DFT results

ωB97M-V/SMD//B3LYP-D4 gives the aqueous oxidation of the Si-Si bond of SiF-Si across the dimer of a nine-atom cage cut from Si(100) and capped with H (a cluster model of silicon) by HO2⁻ (3 additional explicit water molecules, 1 M etchant, stepwise oxidation) (remark: this method missed its lab check) a product complex (PC) electronic energy relative to infinitely separated reactants of -589.3 kJ/mol.
ωB97M-V/SMD//B3LYP-D4 predicts that aqueous-phase Si–N bond cleavage by H2O, aided by H3PO4, in the SiO_xN_y model cluster Si(OSiH3)2(OH)-NHSiH3 (associative attack at 1 molar etchant, with 3 more water molecules included explicitly) (remark: this method missed its lab check) has a product complex (PC) electronic energy relative to infinitely separated reactants of -101.1 kJ/mol.